Computed values

Formula & Space group & Case & Theory & Remark & Result \\
\hline
MgSc2Ni & P4/mmm & - & DFT-HSE06 & - & second-order elastic constant C$_{13}$ 48.31 GPa; second-order elastic constant C$_{33}$ 77.78 GPa; second-order elastic constant C$_{44}$ 48.13 GPa; Poisson's ratio (Voigt–Reuss–Hill average) 0.267; polycrystalline longitudinal sound velocity 5.671 km/s; speed of sound (shear waves, polycrystal) 3.197 km/s \\
Cs$_2$GeCl$_5$I & I4mm & biaxial ε$_∥$ = -0.75%, (110) plane & DFT-PBEsol & - & strain energy per atom 0.206 meV/atom; average in-plane normal stress (+ tensile, − compressive) -0.141 GPa \\
Os2S5 & C2/m & - & DFT-PBEsol & - & K$_0$ 51 GPa \\
Ti$_6$BP$_2$ & P-62m & - & MACE-MPA-0 (machine-learned potential) & - & second-order elastic constant C$_{44}$ 117.9 GPa; Poisson's ratio (Voigt–Reuss–Hill average) 0.258; polycrystalline longitudinal sound velocity 7.804 km/s; speed of sound (shear waves, polycrystal) 4.455 km/s; Debye temperature (elastic) 613.4 K \\
wurtzite zinc monoxide & P6$_3$mc & biaxial ε$_∥$ = -0.8%, (11-20) plane & Tersoff (force field) & - & strain energy per atom 0.648 meV/atom; average in-plane normal stress (+ tensile, − compressive) -0.816 GPa \\
In$_3$AgNi$_2$ & Cmmm & - & DFT-r2SCAN & - & crystal density 8.420 g cm⁻³; nearest-neighbor distance averaged over all atoms 2.656 Å; a 5.606 Å; cell parameter along the b axis 9.106 Å; c 4.402 Å; mean bond length between the Ag site and its 10 nearest neighbours 2.775 Å \\
Li$_2$RbSb & Amm2 & - & DFT (LDA) & - & calculated minimum direct band gap 0.632 eV \\
RuMoW & P4/nmm & in the unit cell of NbMoRu & HSE12s & - & near-Fermi-level density of states (DOS, window half-width ≈ 0.2 eV) 0.432 states/eV per atom \\
NbRhBa$_2$O$_6$ & Fm-3m & - & MS2 & - & calculated minimum direct band gap 1.640 eV \\
Ca3Ga2As4 & C2/c & - & HISS & - & cell volume per atom 24 Å^3/atom \\
Ir$_5$Nb & Cmmm & - & DFT-PBEsol & - & E$_f$ -0.4 eV/atom \\
Si$_3$C & P-4m2 & biaxial ε$_∥$ = +1.6%, (001) plane & DFT-HSE06 & - & near-Fermi-level density of states (DOS, window half-width ≈ 0.2 eV) 0.044 states/eV per atom \\
InCuRh$_2$B & P4/mmm & - & DFT-PBEsol & - & ρ$_{0λ}$ within the basal plane 21.99 10⁻¹⁶ Ω m²; ρ × λ parallel to the c axis 10.18 10⁻¹⁶ Ω m²; Poisson's ratio (Voigt–Reuss–Hill average) 0.340; polycrystalline longitudinal sound velocity 5.409 km/s; speed of sound (shear waves, polycrystal) 2.664 km/s; Debye temperature (elastic) 375.9 K \\
Pt$_3$RhCa$_2$ & R-3m & - & HISS & - & near-Fermi-level density of states (DOS, window half-width ≈ 0.2 eV) 0.321 states/eV per atom \\
Ca2TiGeO6 & Fm-3m & - & DFT-PBEsol & - & calculated bandgap energy 2.9 eV \\
PbGa$_2$PdCa & I4mm & - & HSE03 & without LO-TO splitting & highest Γ-point phonon frequency 179 cm⁻¹ \\